Simulation summary

Calculations on Ag4InZn (space group C2/m) with r2SCAN yield a resistivity times mean free path along worst axis of 13.9 ×10⁻¹⁶ Ω m².